DFT results

With r²SCAN+D3(BJ)-ATM, we obtain for the (100) surface of ZrSnS4 in P21 (12.5 Å film) a surface energy of 0.6 J/m². Calculations on Ni on the Co site (next to 8 Co and 4 Pd) in Pd3Co5 in I4/mmm (doped with 5% nickel) with rev-vdW-DF2 (remark: doubtful: differences from other cells or methods may come from unequal k-meshes, smearings or other settings) yield a net spin moment of the cell of 37.84 μB.